Simulation summary

According to vdW-DF2, the Zr_Lu defect in LuPo (space group Fm-3m) (1 of 16 replaced) (remark: doubtful: it includes the strain energy of another functional's geometry) has a substitution energy of 1.08 eV.

At the rev-vdW-DF2 level, P substituting for S in W2SSeTe2 (space group P3m1) (1 in 4) shows a substitution energy of 1.32 eV.

At the PBEsol level, the W_Mg defect in zinc-blende MgSe (1 of 27 replaced) shows a substitution energy of 6.38 eV.

According to r2SCAN+SOC, Hf substituting for Y in YIrBi (space group P31m) (1 in 9) (remark: doubtful: it includes the strain energy of another functional's geometry) has a substitution energy of 0.59 eV.

At the r²SCAN level, the Cu_Hf defect in cubic Hf3N4 (space group I-43d) (1 of 12 replaced) (remark: doubtful) shows a substitution energy of 7.84 eV.

According to PBEsol, the Pd_Cu defect in Nb5Cu4Si4 (space group I4/m) (1 of 12 replaced) has a substitution energy of -0.45 eV.

According to PBEsol, Ga substituting for Pt in Ir2Pt (space group I4/mmm) (1 in 9) has a substitution energy of -0.98 eV.

According to PET-OMat-S (machine-learned potential), the As_Te defect in ZnGaAlSe3Te (space group P1) (1 of 5 replaced) has a substitution energy of 1.03 eV.

According to PBEsol, the Ge_Sn defect in L12 Pt3Sn (space group Pm-3m) (1 of 8 replaced) has a substitution energy of 0.68 eV.

According to r2SCAN+SOC, As substituting for Sn (10-fold site) in In3Au3PdSn2 (space group P3m1) (1 in 8) (remark: doubtful: it includes the strain energy of another functional's geometry) has a substitution energy of 0.55 eV.

At the LDA level, the Au_Al defect in rhombohedral BiAlO3 (1 of 8 replaced) (remark: doubtful: it includes the strain energy of another functional's geometry) shows a substitution energy of 10.49 eV.

According to TM, the Fe_Rh defect in V6RhGa (space group Pm-3) (1 of 4 replaced) (remark: doubtful: it includes the strain energy of another functional's geometry) has a substitution energy of 0.68 eV.

According to r²SCAN, the Sb_Ge defect in Ag2FeGeSe4 (space group Pm) (1 of 4 replaced) has a substitution energy of 0.83 eV.

According to optPBE-vdW, the In_Si defect in wurtzite-stannite MgCu2SiS4 (1 of 4 replaced) has a substitution energy of 0.93 eV.

At the PET-MAD-S 1.6 (machine-learned potential) level, the Ga_Cd defect in Cd2ZnSe3 (space group Imm2) (1 of 10 replaced) shows a substitution energy of 0.51 eV.

According to LDA, the Ce_Ti defect in rock-salt TiC (space group Fm-3m) (1 of 16 replaced) (remark: doubtful: it includes the strain energy of another functional's geometry) has a substitution energy of 4.69 eV.